First-principles data

Pt(111) (clean surface), surface Pt atom (bonded to 9 Pt, and to C of the adsorbate; 0.2 Å above the adsorbate-free surface's top heavy atom; one of 2 alike) beside reacted AlEt3 (split into C2H5Al (on Pt) and 2 × C2H5 (on Pt)), areal coverage of 0.94 per square nanometer
functional: r²SCAN+rVV10
remark: other products may be lower
shortest Pt–Pt bond length: 2.77 angstrom
Pt-Pt bond length (max): 2.96 angstrom
substrate–adsorbate bond distance d(Pt–C): 2.07 angstrom